Computed values

| Compound | Space group | System | Theory | Result | measured |
|---|---|---|---|---|---|
| tin magnesium oxide (Sn2MgO3) | Cmme, #67 | - | rev-vdW-DF2 | crystallographic density D_x 4.742 g/cm^3; mean distance to the closest neighbouring atom 2.115 angstrom; lattice parameter a 5.495 angstrom; unit-cell edge length b 16.41 angstrom; lattice parameter c 4.811 angstrom; average of the 4 shortest interatomic distances from the Mg site 1.993 angstrom | - |
| indium gallium phosphide (In3GaP4) | Cm, #8 | - | GGA-PBE | crystallographic density D_x 4.468 g/cm^3; mean distance to the closest neighbouring atom 2.485 angstrom; lattice parameter a 15.32 angstrom; unit-cell edge length b 4.125 angstrom; lattice parameter c 7.148 angstrom; interaxial angle β in the conventional cell 117.7 deg | - |
| Al5AsSb4 | Imm2, #44 | - | GGA-PBE | crystallographic density D_x 4.016 g/cm^3; mean distance to the closest neighbouring atom 2.616 angstrom; lattice parameter a 4.346 angstrom; unit-cell edge length b 21.69 angstrom; lattice parameter c 6.113 angstrom; average of the 4 shortest interatomic distances from the Al site 2.657 angstrom | - |
| cubic BAs | F-43m | -1.6% biaxial strain in the (001) plane | GGA-PBE | crystallographic density D_x 5.213 g/cm^3; mean distance to the closest neighbouring atom 2.070 angstrom; min. B–1NN distance 2.070 angstrom; longest center-to-vertex distance in the B coordination polyhedron 2.070 angstrom; relative change in the (001) interplanar spacing 0.774 % | unstrained BAs (F-43m): density 5.22 g/cm³ |
| In7CCl12 | R-3, #148 | - | GGA-PBE | crystallographic density D_x 3.760 g/cm^3; mean distance to the closest neighbouring atom 2.602 angstrom; lattice parameter a 13.88 angstrom; lattice parameter c 9.860 angstrom; average of the 6 shortest interatomic distances from the In site 2.752 angstrom | - |
| fcc niobium dihydride | - | - | GGA-PBE | crystallographic density D_x 6.667 g/cm^3; mean distance to the closest neighbouring atom 1.973 angstrom; lattice parameter a 4.556 angstrom; average of the 8 shortest interatomic distances from the Nb site 1.973 angstrom | a = 4.563 Å (fluorite type) |
| magnesium zinc sulfide (MgZn4S5) | R3m, #160 | - | GGA-PBEsol | crystallographic density D_x 3.734 g/cm^3; mean distance to the closest neighbouring atom 2.328 angstrom; lattice parameter a 3.823 angstrom; lattice parameter c 47.02 angstrom; average of the 4 shortest interatomic distances from the S site 2.345 angstrom | - |
| lead tin hafnium oxide (Pb2SnHfO6) | R3m, #160 | - | GGA-PBE | crystallographic density D_x 9.276 g/cm^3; mean distance to the closest neighbouring atom 2.138 angstrom; lattice parameter a 5.862 angstrom; lattice parameter c 14.57 angstrom | - |